Ta4ReRu (Cmmm, #65) was studied in DFT-r2SCAN, where its volume equals 16.6 Å³ per atom.